Calculated properties

At the r²SCAN Berry phase and orbital centroids level, h-BN strained by (+0.7%, +0.7%) with C substituting for B at (0,0) and N at (0,0), O for N at (-1,0), and Be for B at (1,0) shows an excited-to-ground-state difference in static dipole moment (Δμ) of 4.94 D.